First-principles data

Task: estimate the r2SCAN with HSE06 band edges result for substitutional Ho on the Mg site (Ho_Mg) in antifluorite Mg2Sn (space group Fm-3m) (in the growth that favours it most).
Answer: formation energy with Fermi level in mid gap 0.80 eV

Q: What does r2SCAN meta-GGA give for the (100) surface plane of La2Rh3IrGe4 (space group P-4m2) (terminated by LaRh2Ge2 over LaRhIrGe2)?
A: The work function is 3.96 eV.

Task: estimate the r2SCAN with HSE06 band edges result for substitutional Nb on the Ti site (Nb_Ti) in Cs3LiTi7O16 (space group P1) (site 1a at 0.28 0.4 0.37).
Answer: zero phonon line (hole capture at charge 0) 3.80 eV, relaxation energy (hole capture at charge 0) 0.92 eV, mean phonon energy (hole capture at charge 0) 77 meV, lower bound on the Huang Rhys factor (hole capture at charge 0) 12.0, classical barrier to nonradiative capture (hole capture at charge 0) 2.26 eV and emission peak if radiative (hole capture at charge 0) 2.88 eV

Q: What does r2SCAN with HSE06 band edges give for substitutional Nd on the Hg site (Nd_Hg) in AgHg2AlS4 (space group I-42m) (in the growth that favours it most)?
A: The formation energy with Fermi level in mid gap is 0.61 eV.

Task: estimate the r2SCAN meta-GGA result for Pd migration by the interstitial mechanism in HfO2 (space group Pca21) (polar orthorhombic, charge 0).
Answer: migration barrier (along [0 0 1]) 0.95 eV, upper bound on the migration barrier (within the (0 1 0) plane) 1.13 eV and upper bound on the migration barrier (in all three dimensions) 2.29 eV

Task: estimate the HSE06 hybrid DFT result for the Cu interstitial (Cu_i) in AlF3 (space group Cmcm).
Answer: transition level above valence band (+2/+1) 2.08 eV, transition level below conduction band (+2/+1) 8.17 eV, transition level above valence band (+1/0) 7.06 eV, transition level below conduction band (+1/0) 3.20 eV, transition level above valence band (0/-1) 9.40 eV and transition level below conduction band (0/-1) 0.86 eV

Q: What does r2SCAN with HSE06 band edges give for N on O's site in monazite-type BiPO4 (space group P21/c) (site 4e at 0.35 0.6 0.04)?
A: The transition level above valence band (0/-1) is 1.72 eV and the transition level below conduction band (0/-1) is 3.61 eV.

Task: estimate the DD-RSH-CAM result for substitutional Al on the Mg site (Al_Mg) in ordered KMgAs0.5P0.5 (space group P4mm).
Answer: transition level above valence band (+1/0) 2.66 eV and transition level below conduction band (+1/0) 0.03 eV

Task: estimate the RPA+ on r2SCAN's orbitals result for diffusion of the B_Ga-v_Ga complex in GaN (q=-3) (remark: this method missed its lab check).
Answer: migration barrier (in all three dimensions) 2.19 eV

Q: What does HSE06 hybrid DFT give for the (0001) surface of LiBiF6 (space group R-3) (ending in half a plane of Li over 3 F, from the bulk band edges)?
A: The ionization energy is 11.02 eV.

Q: What does r2SCAN+U give for the (001) surface plane of K2TiF5 (space group Pnma) (terminated by K over 2 F, K and 2 F)?
A: The moment within spheres of topmost atoms (Ti) is 0.71 μB.

Q: What does r2SCAN meta-GGA give for the (11-20) surface plane of Gd6IrO12 (space group R-3) (terminated by Gd over O)?
A: The outer atoms move out from slab middle (Gd) is -0.20 Å.